Calculations on NbTi4O5 (P4/mmm, #123) with r2SCAN yield a volume of 11.4 Å³ per atom.
Calculations on the Al3Au2(12-32) surface (P-3m1, #164) with r2SCAN+rVV10 yield a surface energy of 1.15 J/m².
With r2SCAN+rVV10, we obtain for Al3AsS3 (P6_3mc, #186) a volume of 21.7 Å³ per atom.
With r2SCAN, we obtain for Zn2YPr2Ca (P4/mmm, #123) a density of 5.13 g/cm³, an energy above competing phases of 18 meV/atom and a states at Fermi level of 0.65 per eV per atom.
Experiment gives HgS (cinnabar (alpha), P3121) a band gap of 2.1 eV (direct). With HSE06, we obtain for HgS (C2/c) a calculated least direct gap of 2.56 eV.
Calculations on GaGe2Si4As (R3m, #160) (temperature: 300) with Boltzmann equation in PET-MAD, on a structure that the potential relaxed and DFT didn't yield a mean lattice thermal conductivity at 300 K by the Boltzmann equation in a learned potential of 49.24 W/(m K), a lattice thermal conductivity in its best direction at 300 K by the Boltzmann equation in a learned potential of 56.03 W/(m K), a lattice thermal conductivity in its worst direction at 300 K by the Boltzmann equation in a learned potential of 35.67 W/(m K), a ratio of the best direction's lattice thermal conductivity to the worst's at 300 K by the Boltzmann equation in a learned potential of 1.57, a mean lattice thermal conductivity with one isotope of each element at 300 K by the Boltzmann equation in a learned potential of 53.21 W/(m K) and a mean width of the phonons, as a share of their frequency, at 300 K by the Boltzmann equation in a learned potential of 0.35 %.
With r2SCAN+D4, we obtain for Ta4C3Se2 (P-3m1, #164) a formation energy of -0.79 eV per atom.
Calculations on Y2ScIrS6 (P21/c) with r2SCAN yield a shear modulus of 45 GPa and a Young's modulus of 116 GPa.
Calculations on InSbSe (P2/m, #10) with r2SCAN+rVV10 yield a volume of 29.4 Å³ per atom.
Calculations on TaZrHf2B4 (Pm, #6) with r2SCAN yield a volume of 12.6 Å³ per atom.
Calculations on TaInS2 (P-6m2, #187) with r2SCAN yield a shear modulus of 32 GPa and a Young's modulus of 81 GPa.
Calculations on the Ni3Pb2O8(201) surface (C2/m, #12) (without spin polarization) with r2SCAN+U yield a surface energy of 1.09 J/m².